First-principles data

Task: estimate the PET-OMat-S (machine-learned potential) result for Ta2Ni12AlGa (I4/mmm).
Answer: ΔE_f -0.39 eV/atom

Q: What does LDA give for tetragonal Ni₂Ir₄GaAl (P4/mmm)?
A: The N(E) within ~0.2 eV of E_F is 1.288 states/eV per atom, the largest single-site spin moment (m_max) is 0.000 Bohr magnetons and the spin polarisation of the electronic states near the Fermi level is -2.25 %.

Q: What does PET-OMAD-S (machine-learned potential) give for Ga3SbAs2 (I-4m2) (remark: without LO-TO splitting)?
A: The maximum zone-center phonon frequency (no LO-TO splitting) is 245 cm-1.

Task: estimate the HSE06 result for an isolated sheet of Hf₃TiS₈ (biaxial strain ε_∥ = +1.5%).
Answer: theoretical energy gap 1.71 eV

Q: What does SevenNet-l3i5 (machine-learned potential) give for Rh2NiCu2Al5 (Cm)?
A: The bulk modulus K is 136 GPa.

Q: What does rVV10 give for tetragonal SrTa₂O₆ (strontium metatantalate) (P4/mmm) ((001) biaxial strain, ε = +2%) (remark: doubtful)?
A: The electron effective mass is 0.43 m₀.

Q: What does r2SCAN+rVV10 give for orthorhombic Nb₄WCr₃N₄ (Amm2) (+1% uniaxial deformation along [100], cell otherwise fixed)?
A: The N(E) within ~0.4 eV of E_F is 0.356 states/eV per atom.

Task: estimate the WC result for hexagonal Sr₂AuCuP₂ (P6̄m2).
Answer: N(E) within ~0.2 eV of E_F 0.164 states/eV per atom